DFT results

compound, case, functional, remark, "O 1s binding energy (referenced to the vacuum level of the adsorbate-free surface, calibrated to one measured line) [eV]", XPS chemical shift of O 1s from the substrate component [eV]
α-cristobalite SiO2(101) with 4.9 single silanols per nm², "O atom (in C10H24N3O3W; bonded to O and C) of the adsorbed product of the step O-W(NtBu)2(NMe2)* + O3 → O-W(NtBu)2(NMeCH2-OOOH)* (earlier: W(NtBu)2(NMe2)2 binds at O-H and loses NMe2 as HNMe2), coverage 0.61 per nm²", HSE06 ΔSCF on r2SCAN+rVV10 geometries, "its lab check passed, but had no case like this; the product may have lower forms; less sure, as electrons probably drifted into a level that the hole pulls down", 539.49, 1.54
"hydroxylated (-111) surface of monoclinic HfO2 (2.3 terminal OH/nm², 2.3 bridging OH/nm², 2.3 H2O/nm²)", "surface O atom (bonded to 3 Hf, and to Mo of the adsorbate; 1.3 Å below the adsorbate-free surface's top heavy atom) beside intact adsorbed MoO2Cl2, adsorption density 0.76 nm⁻²", PBEsol ΔSCF on r2SCAN+rVV10 geometries, "its lab check passed, but had no case like this; a bond of the surface opens", 535.67, 0.78